Simulation summary

[PBEsol] orthorhombic Y2Pt3PdGa4 (space group C222, orthorhombic), Ge-for-Ga substitution (Ge_Ga) (site 2 of 3), on 1 of 12 sublattice sites: density of states within about 0.4 eV of the Fermi level = 0.514 states/eV per atom
[r²SCAN+SOC] rhombohedral ordered W0.5Mo0.5 (space group R3, rhombohedral), neutral Mo vacancy defect (v_Mo) (12-fold site), simulation box of 32 atoms: density of states within about 0.4 eV of the Fermi level = 0.542 states/eV per atom
[r²SCAN+D3(BJ)-ATM] Ti5P3 (space group P63/mcm), neutral P vacancy, 32-atom cell: density of states within about 0.4 eV of the Fermi level = 0.786 states/eV per atom
[r2SCAN] CsCl-type CaPd (space group Pm-3m, cubic), neutral Ca vacancy defect (v_Ca), simulation box of 32 atoms: density of states within about 0.4 eV of the Fermi level = 0.376 states/eV per atom
[HSE06] tetragonal Y5PdAl4 (space group P4/mmm, tetragonal), neutral Y vacancy defect (v_Y) (site 1 of 3), simulation box of 40 atoms: density of states within about 0.4 eV of the Fermi level = 0.429 states/eV per atom
[revTPSS] rhombohedral Nb2PtAl3 (space group R-3m, rhombohedral): density of states within about 0.4 eV of the Fermi level = 0.515 states/eV per atom
[r2SCAN] tetragonal Co4Pt5Zn (space group P4/mmm, tetragonal), Fe-for-Pt substitution (Fe_Pt) (site 1 of 3), x_Fe = 5%: density of states within about 0.4 eV of the Fermi level = 0.737 states/eV per atom, spin polarisation near the Fermi level = -61.30 %, largest spin moment on one atom = 3.052 μB
[r²SCAN+rVV10] cubic FeNbF6 (space group Fm-3m, cubic), neutral antisite Fe on the Nb sublattice (Fe_Nb), simulation box of 32 atoms (remark: doubtful: the run may have ended in a false, metastable or unconverged electronic or spin state): density of states within about 0.4 eV of the Fermi level = 0.455 states/eV per atom, spin polarisation near the Fermi level = -99.81 %
[v2-sregTM] La10In3Sb3 (space group P-62m), neutral Sb interstitial, 32-atom cell: density of states within about 0.4 eV of the Fermi level = 1.128 states/eV per atom
[SG4] tetragonal Sc4RuIr3 (space group I4/mmm, tetragonal): density of states within about 0.4 eV of the Fermi level = 0.315 states/eV per atom
[TM] orthorhombic ReFeP (space group Pnma, orthorhombic): density of states within about 0.4 eV of the Fermi level = 0.510 states/eV per atom
[HISS] Ta6VRu (space group I4/mmm), Sn substituting for V, 1 in 4: density of states within about 0.4 eV of the Fermi level = 0.656 states/eV per atom
[PBEsol] hexagonal ZrCuSn (space group P63mc, hexagonal), neutral Zr vacancy defect (v_Zr), simulation box of 36 atoms: density of states within about 0.4 eV of the Fermi level = 0.393 states/eV per atom
[PBEsol] CrRh3 (space group Pm-3m), Ga substituting for Rh, 1 in 24: density of states within about 0.4 eV of the Fermi level = 0.973 states/eV per atom, spin polarisation near the Fermi level = 34.82 %, net spin moment of the cell = 9.953 μB, largest spin moment on one atom = 1.875 μB
[PBEsol] tetragonal ordered Mg3In0.5Al0.5 (space group P4/mmm, tetragonal), Cd-for-Mg substitution (Cd_Mg) (next to 4 In and 8 Mg), on 1 of 24 sublattice sites: density of states within about 0.4 eV of the Fermi level = 0.410 states/eV per atom
[PBEsol] orthorhombic NiZn2O4 (space group Imma, orthorhombic), neutral Zn vacancy defect (v_Zn) (6-fold site), simulation box of 28 atoms: density of states within about 0.4 eV of the Fermi level = 0.470 states/eV per atom